* HgO10V4 (C2/m): r²SCAN+U energy of formation -2.2 eV per atom
* Ir2TaW (Pmmm): r2SCAN energy of formation -0.5 eV per atom
* Ti8Al4CO3 (P-3m1): r2SCAN energy of formation -1.4 eV per atom
* Ti2AlB6 (P6/mmm): r2SCAN energy of formation -0.7 eV per atom
* AcWO4F (C2/m): r2SCAN energy of formation -3.2 eV per atom
* Ag3GaGe4Sr2 (P-4m2): r2SCAN energy of formation -0.3 eV per atom
* CuNb2Se4 (P3m1): r²SCAN+rVV10 energy of formation -0.8 eV per atom
* K3Ce3InS8 (R-3m): r²SCAN+rVV10 energy of formation -1.8 eV per atom